First-principles data

- ScLaAs [No. 129]: DFT (r2SCAN) ρ0 × λ (∥ c) 38.93 10⁻¹⁶ Ω m²
- ScZrInGa [P4mm]: DFT (r2SCAN) ρ0 × λ (∥ c) 25.44 10⁻¹⁶ Ω m²
- AlCuCa [No. 129], with the lattice vectors of CaPtAl: DFT (r2SCAN) ρ0 × λ (∥ c) 31.45 10⁻¹⁶ Ω m²
- HfNbO4 [I-4m2], at 16 GPa: DFT-PBEsol ρ0 × λ (∥ c) 20.40 10⁻¹⁶ Ω m²
- Zn4YMg [No. 191]: DFT (r2SCAN) ρ0 × λ (∥ c) 10.84 10⁻¹⁶ Ω m²
- KPt2P2 [I4/mmm]: DFT-PBEsol ρ0 × λ (∥ c) 280.8 10⁻¹⁶ Ω m²
- LaRu2Ga2B [P4/mmm]: DFT (r2SCAN) ρ0 × λ (∥ c) 34.67 10⁻¹⁶ Ω m²
- Ga3RuAl2 [No. 166]: DFT (r2SCAN) ρ0 × λ (∥ c) 19.74 10⁻¹⁶ Ω m²
- Ag3ScCa2 [No. 123]: DFT (r2SCAN) ρ0 × λ (∥ c) 15.06 10⁻¹⁶ Ω m²
- Ag2Au2La [No. 139]: DFT (r2SCAN) ρ0 × λ (∥ c) 11.69 10⁻¹⁶ Ω m²
- CuPd2Y3 [No. 123]: DFT (r2SCAN) ρ0 × λ (∥ c) 17.29 10⁻¹⁶ Ω m²
- PdPtZr2Ge2 [No. 187]: DFT-PBEsol ρ0 × λ (∥ c) 4.255 10⁻¹⁶ Ω m²
- NiRu2Hf3 [No. 123]: DFT (r2SCAN) ρ0 × λ (∥ c) 8.346 10⁻¹⁶ Ω m²
- LaZn2Si2 [No. 123]: DFT (r2SCAN) (remark: doubtful) ρ0 × λ (∥ c) 16.59 10⁻¹⁶ Ω m²
- hcp Rh: r2SCAN+rVV10 ρ0 × λ (∥ c) 2.677 10⁻¹⁶ Ω m²
- Zn2AgAu2Ca [No. 164]: DFT (r2SCAN) ρ0 × λ (∥ c) 20.03 10⁻¹⁶ Ω m²
- Ba2Ag [I4/mcm], on the lattice of Ca2Ag: DFT (r2SCAN) ρ0 × λ (∥ c) 16.84 10⁻¹⁶ Ω m²
- LiZrHf2N [No. 123]: DFT (r2SCAN) ρ0 × λ (∥ c) 12.77 10⁻¹⁶ Ω m²
- Al2ZnMo [No. 139]: DFT-PBEsol ρ0 × λ (∥ c) 54.37 10⁻¹⁶ Ω m², isotropic Poisson ratio (VRH) 0.209, isotropic aggregate VP 6.971 km s⁻¹, speed of sound (shear waves, polycrystal) 4.228 km s⁻¹, elastic-constant Debye temperature TD 570.3 K
- Ta2B [R3m], on the lattice of Zr2B: DFT-PBEsol ρ0 × λ (∥ c) 30.57 10⁻¹⁶ Ω m²
- Pt2CaB2C [No. 139], with the lattice vectors of SrPt2B2C: DFT-PBEsol ρ0 × λ (∥ c) 27.14 10⁻¹⁶ Ω m²
- CuAu2Mo [No. 99]: DFT (r2SCAN) ρ0 × λ (∥ c) 20.52 10⁻¹⁶ Ω m²
- Ru3NbTaW [No. 99]: DFT (r2SCAN) ρ0 × λ (∥ c) 16.76 10⁻¹⁶ Ω m²
- Au5Si [No. 189]: DFT-PBEsol ρ0 × λ (∥ c) 10.53 10⁻¹⁶ Ω m²